Simulation summary

| formula | space group | system | theory | remark | result | experiment |
|---|---|---|---|---|---|---|
| ordered MoS0.5Se0.5Te | #156 | +2% (0001) biaxial strain, out-of-plane dimension fixed | r2SCAN+rVV10 | - | mean distance to the nearest neighbour 2.607 Å; shortest distance from Se to its first shell of neighbours 2.576 Å; longest distance from Se to its first shell of neighbours 2.576 Å | - |
| WSMoO9 | #10 | - | PBEsol | - | volume 13.0 Å³ per atom | - |
| Mo2RuCuAl8 | #25 | - | PET-OMAD-S (machine-learned potential) | - | lowest optical phonon at the zone centre (negative if imaginary) 38.89 cm⁻¹ | - |
| BiInSb4Te9 | - | isolated sheet | PBE | doubtful | electron affinity 4.30 eV | - |
| CoPt3Ge4 | #6 | (001) in-plane biaxial strain of +1.5% | SevenNet-l3i5 (machine-learned potential) | - | energy relative to the unstrained cell 2.795 meV/atom; mean in-plane stress, positive in tension 1.820 GPa | - |
| NaAgH2O2 | #18 | +2% axial strain in the [100] direction | PBEsol | - | volume 10.7 Å³ per atom | - |
| wurtzite indium nitride | - | - | PBEsol | - | lattice constant a 3.532 Å; lattice constant c 5.707 Å; density 6.940 g/cm³; mean distance to the nearest neighbour 2.153 Å; shortest distance from In to another atom 2.153 Å | a = 3.533, c = 5.692 Å, density 6.88 g/cm³ (hexagonal, 298 K) |
| high quartz (silica) | - | - | BKS (force field) | - | bulk modulus 173 GPa | bulk modulus 54 GPa (high quartz, high-temperature phase) |
| ordered Sc0.5Al0.5N | #166 | - | PET-OMAD-S (machine-learned potential) | - | volume 9.7 Å³ per atom | - |
| Ta2TiC3 | #164 | - | r2SCAN | - | density of states within about 0.2 eV of the Fermi level 0.302 states/eV per atom | - |
| Zr6TiN7 | #166 | (0001) in-plane biaxial strain of +0.5% | LDA | - | lattice constant a 3.190 Å; lattice constant c 54.05 Å; density 7.252 g/cm³; mean distance to the nearest neighbour 2.239 Å; shortest distance from N to its first shell of neighbours 2.170 Å; longest distance from N to its first shell of neighbours 2.267 Å | - |
| cubic aluminum phosphide | - | - | HSE06@PBE | - | computed smallest direct gap 4.147 eV | smallest direct gap 3.58 eV (zincblende, 300 K) |
| PtS2 | P-3m1 | - | PBE+D3(BJ) | - | shear modulus (Hill average) 48.64 GPa; Young's modulus (Hill average) 115.3 GPa; elastic constant C11 230.1 GPa; elastic constant C12 65.61 GPa; elastic constant C13 31.76 GPa; elastic constant C33 38.21 GPa | - |
| TiC | P63/mmc | - | RPBE | - | density of states within about 0.2 eV of the Fermi level 0.124 states/eV per atom | - |
| 21R-silicon carbide | #160 | (0001) in-plane biaxial strain of +2% | PBEsol | - | mean electron mass 0.41 electron masses | unstrained SiC (α, P63mc): electron mass 0.6 m_e (averaged effective mass) |
| MoTeO6 | #31 | (010) in-plane biaxial strain of +1% | rev-vdW-DF2 | doubtful | density of states within about 0.4 eV of the Fermi level 0.176 states/eV per atom | - |